First-principles data

NiPt₂CoSi₄ (Pm), +0.5% (001) biaxial strain; PBE; maximum distance from Co to its first-shell neighbors: 2.838 Å; lattice strain Δd/d_0 of the (001) planes: -0.437 %
VTiO₄ (P2₁/m), ε = -3% along [010], all other strain components zero; PBEsol; largest local magnetic moment (spin contribution): 0.651 Bohr magnetons; strain energy per atom: 6.532 meV/atom; stress along the uniaxial loading direction (positive for tension): -4.144 GPa
HfVN2F2 (Pm), +1.5% shear strain between [100] and [010]; RPBE; electronic density of states near the Fermi level (within about 0.2 eV): 0.384 states/eV per atom; spin polarisation of the electronic states near the Fermi level: 100 %; largest local magnetic moment (spin contribution): 1.049 Bohr magnetons
VLiS₂ (C2/m); PBE (remark: doubtful: it includes the strain energy of another functional's geometry); ΔE_f: -1.20 eV atom⁻¹